amorphous InGaZnO_x (In/Ga/Zn molar ratio 4/1/1), Ga atom (with a share of the trapped electrons; neighbours O at 1.91, 1.92 and 1.95 Å; nearest metal In at 2.82 Å; 2.52 Å from the defect) at an O vacancy holding one H (charge -1; as H on metal; the missing O was bonded to 2 In, 1 Ga and 1 Zn; nearest metals Zn at 2.0 Å, In at 2.2 Å, In at 2.3 Å, Ga at 2.5 Å and Ga at 3.3 Å)
functional: r2SCAN ΔSCF
remark: not checked against measurements; a learned potential made the glass; it may ionize in a larger cell; metals trap two of the electrons, and in HSE06 such forms are almost never as stable as charge +1; without the cell's charged background, about 0.2 eV higher per unit of positive charge
Ga 2p binding energy relative to the average for gallium in the defect-free film: -0.59 eV